Computed values

1. low-density a-InGaZnO4 (ρ = 5.24 g/cm³), Ga atom (neighbours O at 1.84, 1.85, 1.86 and 1.86 Å; nearest metal In at 3.04 Å; 1.95 Å from the defect) at an O vacancy (charge +2; the missing O was bonded to 2 In, 1 Ga and 1 Zn; nearest metals Zn at 1.9 Å, Ga at 2.0 Å, In at 2.3 Å, In at 3.1 Å and In at 3.6 Å): r2SCAN (remark: not checked against measurements; a learned potential made the glass; includes a lasting rearrangement of the glass; without the cell's charged background, about 0.2 eV higher per unit of positive charge; with the core hole its sign may differ) Ga 1s binding energy shift in the initial-state approximation, relative to the Ga mean in the pristine film -0.56 eV, initial-state ΔBE(Ga 1s) vs. the same atom without the defect -0.64 eV